## α-cristobalite SiO2(101) with 4.9 single silanols per nm², band of the O-H stretch of weakly hydrogen-bonded OH bonded to Si (2 modes per cell) at the reacting site before the step O-HfCl3* + HCOOH → O-HfCl2(O2CH)* + HCl (earlier: HfCl4 binds at O-H and loses Cl as HCl), 1.6 nm² cell
rev-vdW-DF2 results
remark: such values missed their lab check in r2SCAN+rVV10
intensity-weighted mean harmonic frequency: 3644 cm^-1